We ran r2SCAN meta-GGA on gamma′-V2O5 (calculated at 300 K) and found that its v_median of heat carriers along the axis of largest κ is 2.3 km/s and its median relaxation time τ of the heat carriers in the direction of maximum thermal conductivity is 2.1 ps. We ran r2SCAN+rVV10 on CoS (space group C2/m) (at 300 K) and found that its v_median of heat carriers along the axis of largest κ is 2.4 km/s and its median relaxation time τ of the heat carriers in the direction of maximum thermal conductivity is 8.7 ps. We ran r2SCAN+U+rVV10 on VBr2 (space group P-3m1) (calculated at 600 K) and found that its v_median of heat carriers along the axis of largest κ is 1.7 km/s and its median relaxation time τ of the heat carriers in the direction of maximum thermal conductivity is 6.6 ps. When AlGeSe (space group R-3m) (at 600 K) is calculated with r2SCAN+rVV10, the v_median of heat carriers along the axis of largest κ is 2.0 km/s and the median relaxation time τ of the heat carriers in the direction of maximum thermal conductivity is 20 ps.